As measured, unstrained SbSeBr (Pnma) has a band gap of 1.92 eV (single crystal, photoconductivity spectrum).
Q: What does DSH give for hexagonal SbSeBr (antimony selenobromide) [P6₃mc] (in the SbSeCl lattice)?
A: The calculated band gap is 1.40 eV.

Q: What does DSH give for tetragonal Cs₂I₅Sc [P4/mmm] (uniaxial strain ∥ [001]: +1.5%, transverse dimensions constant)?
A: The calculated band gap is 4.68 eV.

Q: What does r2SCAN give for B2 LuZn [Pm-3m] (-1.6% biaxial strain in the (001) plane)?
A: The calculated band gap is 0.00 eV.

Q: What does LDA give for cubic IrRu₃ [Pm3̄m]?
A: The calculated band gap is 0.00 eV.